Computed values

Q: What does r²SCAN+rVV10 give for MgCp2 adsorbed on bare β-Ga2O3(010) (molecular adsorbate, areal density 0.73 nm⁻²) (remark: partly dissociated, with a bond stretched by over 18%; the surface is metastable, as it has a lower form; a bond of the surface opens)?
A: The slab deformation energy is 2.38 eV, the energy cost of distorting the adsorbate from its free geometry to its adsorbed geometry is 4.08 eV, the adsorbate-surface interaction energy relative to the deformed fragments is -10.62 eV and the E_ads,nl (nonlocal dispersion part of the adsorption energy) is -0.57 eV.

Q: What does LAK on r²SCAN geometries give for an O atom (bonded to 2 In and 2 Zn; 3.90 Å from the defect) at interstitial H (charge +1; as a hydroxyl; nearest metals Zn at 2.5 Å, In at 2.6 Å, In at 2.6 Å, In at 3.0 Å and Zn at 3.2 Å) in amorphous In-Zn oxide (In:Zn = 5:1) (remark: such values missed their lab check; a learned potential made the glass)?
A: The ¹⁷O NMR quadrupolar coupling parameter C_Q is 2.09 MHz.

Q: What does HSE06-D3(BJ)//r²SCAN+rVV10 give for the etch step *Al + *NH2 + HCl(g) → *Al-Cl + NH3(g) (HCl turning NH2 into NH3; once the site has reacted with 1 HCl) on OH- and H-covered (10-10) face of AlN (one OH on each topmost aluminum, one H on each topmost nitrogen) (periodic slab with a lateral area of 0.93 nm²) (remark: the path doesn't form the gaseous product; the surface is metastable, as it has a lower form)?
A: The theoretical band gap of the thin slab at the transition state, including surface states is 5.56 eV.

Q: What does PBEsol on r²SCAN+rVV10 geometries give for a zero-bias junction of w-AlN(0001) with Ti-terminated TiN(111) on both sides (8 cation planes thick, rock-salt TiN strained to fit the film, abrupt single-domain model, with 1/3 N added for each outermost cation at its top interface, polarized toward the top interface) (remark: not checked against measurements)?
A: The internal electric field along the film normal (positive along the polarization) is 4.6 MV/cm.